r²SCAN+rVV10 run on bare Cu(111), reaction Hf(OtBu)4 → Hf(OtBu)3* + OtBu* (Hf(OtBu)4 = tetrakis(tert-butoxo)hafnium) at a full inhibitor layer of 3-hexyne (bound by hexyne → C6H9* + ½ H2; 2.7 per nm²), 1.48 nm² cell (remark: an unconfirmed saddle) finished: Bader charge of the reacting Cu atom at the transition state = 0.14 e, Bader charge of the reacting Hf atom at the transition state = 2.57 e, Bader charge of the reacting O atom at the transition state = -1.16 e